Simulation summary

1. VSn$_{4}$S$_{5}$Se$_{5}$ (P3m1, No. 156), neutral interstitial Li, 45-atom cell, from the pure elements: HSE06+D3(BJ) (remark: doubtful: it includes the strain energy of another functional's geometry) formation enthalpy -1.77 eV
2. MgRuNiAl (F-43m, No. 216), neutral antisite Al on the Ni sublattice, 32-atom cell, from the pure elements: MACE-MPA-0 (machine-learned potential) formation enthalpy 0.30 eV
3. BaPb$_{2}$S$_{3}$ (P-3m1, No. 164), neutral Pb vacancy, 24-atom cell, from the pure elements: DFT-PBEsol formation enthalpy 2.75 eV
4. InAlPSb (Pmm2, No. 25), neutral antisite P on the In sublattice (site 2 of 3), 24-atom cell, from the pure elements: DFT-r2SCAN formation enthalpy 2.23 eV
5. Rb$_{2}$PtAs$_{2}$ (C2/c, No. 15), neutral interstitial Li, 30-atom cell, from the pure elements: PET-OMat-S (machine-learned potential) formation enthalpy -0.25 eV
6. Zr$_{3}$Au$_{2}$Al (I4$_{1}$/amd, No. 141), neutral antisite Zr on the Al sublattice, 48-atom cell, from the pure elements: PET-OMAD-S (machine-learned potential) formation enthalpy 1.31 eV
7. Ta$_{2}$Sn$_{3}$SSe$_{9}$ (P1, No. 1), neutral Se vacancy (site 1 of 9), 30-atom cell, from the pure elements: DFT-r2SCAN (remark: doubtful: it includes the strain energy of another functional's geometry) formation enthalpy 2.10 eV
8. In$_{8}$P$_{3}$As$_{4}$Sb (R3m, No. 160), neutral P vacancy (site 1 of 3), 48-atom cell, from the pure elements: r²SCAN+rVV10 (remark: doubtful: it includes the strain energy of another functional's geometry) formation enthalpy 2.84 eV
9. HfWRuC (P-6m2, No. 187), neutral Ru vacancy (next to 6 Hf and 6 Ru), 32-atom cell, from the pure elements: DFT-r2SCAN formation enthalpy 2.34 eV
10. Y$_{6}$As$_{2}$SbBi$_{3}$ (P-1, No. 2), neutral Y vacancy (next to 2 As, 3 Bi and 1 Sb), 36-atom cell, from the pure elements: r²SCAN+D3(BJ) formation enthalpy 5.02 eV
11. Pd3AgCu2 (P4/mmm), neutral Ag-on-Cu antisite, 24-atom cell, from the pure elements: r²SCAN+SOC formation enthalpy 0.52 eV
12. Cu$_{3}$AlTe$_{4}$ (I-42m, No. 121), neutral Cu vacancy (site 1 of 2), 32-atom cell, from the pure elements: DFT-PBEsol formation enthalpy 0.79 eV
13. SrCa$_{11}$ (P4/mmm, No. 123), neutral Ca vacancy (site 3 of 5), 24-atom cell, Sr-rich: r²SCAN-L (remark: doubtful: it includes the strain energy of another functional's geometry) formation enthalpy 1.31 eV
14. Ti2GaGe3 (Amm2), neutral Ti vacancy (site 1 of 2), 54-atom cell, from the pure elements: PET-OMat-S (machine-learned potential) formation enthalpy 2.15 eV
15. rutile HfO$_{2}$, neutral interstitial O, 24-atom cell, Hf-rich: DFT-PBEsol formation enthalpy 6.76 eV
16. Au$_{2}$Ag$_{7}$InSn$_{2}$ (P3m1, No. 156), neutral interstitial N, 48-atom cell, from the pure elements: DFT-PBEsol formation enthalpy 1.99 eV
17. BaCuAsS$_{4}$ (I-4, No. 82), neutral interstitial S, 28-atom cell, from the pure elements: DFT-HSE06 (remark: doubtful: it includes the strain energy of another functional's geometry) formation enthalpy -0.30 eV
18. Pt5Zn6 (Immm), neutral Zn vacancy (13-fold site), 33-atom cell, Zn-rich: optB88-vdW (remark: doubtful: it includes the strain energy of another functional's geometry) formation enthalpy 1.62 eV
19. Ta$_{5}$Ga$_{2}$Si (Fmmm, No. 69), neutral antisite Ga on the Si sublattice, 32-atom cell, from the pure elements: DFT-r2SCAN formation enthalpy 0.89 eV
20. Co$_{4}$SiGe (Pmc2$_{1}$, No. 26), neutral antisite Ge on the Co sublattice (next to 8 Co, 2 Ge and 3 Si), 24-atom cell, from the pure elements: DFT-PBEsol formation enthalpy 1.52 eV
21. MnGa$_{2}$O$_{4}$ (I-4, No. 82), neutral O vacancy, 35-atom cell, from the pure elements: DFT-HSE06 (remark: doubtful: it includes the strain energy of another functional's geometry) formation enthalpy 4.12 eV
22. YIrZn$_{4}$ (F-43m, No. 216), neutral antisite Zn on the Ir sublattice, 24-atom cell, from the pure elements: MACE-MPA-0 (machine-learned potential) formation enthalpy 1.93 eV
23. Pt$_{12}$GaSn$_{3}$ (P4/mmm, No. 123), neutral Sn vacancy (site 1 of 2), 32-atom cell, from the pure elements: DFT-PBEsol formation enthalpy 2.88 eV
24. La$_{2}$IrPt$_{3}$Si$_{4}$ (P-4m2, No. 115), neutral antisite La on the Pt sublattice (4-fold site), 40-atom cell, from the pure elements: DFT-HSE06 (remark: doubtful: it includes the strain energy of another functional's geometry) formation enthalpy 3.58 eV
25. Ti$_{2}$Pt$_{3}$S$_{5}$Se$_{5}$ (P3m1, No. 156), neutral S vacancy (site 3 of 5), 45-atom cell, from the pure elements: PET-OMat-S (machine-learned potential) (remark: doubtful: it includes the strain energy of another functional's geometry) formation enthalpy 1.41 eV
26. InAl$_{5}$As$_{5}$Sb (Cm, No. 8), neutral As vacancy (site 2 of 5), 36-atom cell, from the pure elements: PET-OMat-S (machine-learned potential) formation enthalpy 3.12 eV
27. MoZn$_{3}$ (Pm-3m, No. 221), neutral antisite Mo on the Zn sublattice, 32-atom cell, Zn-rich: DFT-HSE06 (remark: doubtful: it includes the strain energy of another functional's geometry) formation enthalpy 1.84 eV
28. Sb$_{2}$SnSe$_{5}$ (P1, No. 1), neutral Se vacancy (site 2 of 5), 32-atom cell, from the pure elements: DFT-r2SCAN (remark: doubtful: it includes the strain energy of another functional's geometry) formation enthalpy 0.93 eV
29. D022 MoNi$_{3}$, neutral Mo vacancy, 36-atom cell, Mo-rich: DFT (LDA) (remark: doubtful: it includes the strain energy of another functional's geometry) formation enthalpy 2.26 eV
30. Ge$_{2}$Sb$_{4}$STe$_{7}$ (Pm, No. 6), neutral antisite Ge on the Te sublattice (site 6 of 7), 28-atom cell, from the pure elements: rVV10 (remark: doubtful: the cells may differ in a second way, such as a distortion that only some of them made, so their differences needn't come from the stated change) formation enthalpy 1.28 eV
31. Zn$_{2}$Al$_{3}$ (P-3m1, No. 164), neutral antisite Zn on the Al sublattice (next to 6 Al and 6 Zn), 35-atom cell, Al-rich: PET-MAD-S 1.6 (machine-learned potential) formation enthalpy -0.12 eV
32. Au$_{8}$Cu$_{4}$Bi (C2/m, No. 12), neutral Au vacancy (site 2 of 4), 26-atom cell, from the pure elements: SG4 (remark: doubtful: it includes the strain energy of another functional's geometry) formation enthalpy 1.07 eV